First-principles data

Cs$_2$Mg$_2$Au$_2$Se$_3$S (No. 8) by DFT (LDA) (remark: doubtful: it includes the strain energy of another functional's geometry) → formation energy referenced to the Cmme phases of CsMgAuS$_2$ and CsMgAuSe$_2$ 1.467 meV/atom